We ran r2SCAN+rVV10 on ScGeSi (space group Cmcm) and found that its ΔEf is -0.55 eV per atom.
When F6 Ga1 Ti1 (space group R-3) is calculated with DFT-r2SCAN, the mean atomic volume is 12.5 Å^3/atom.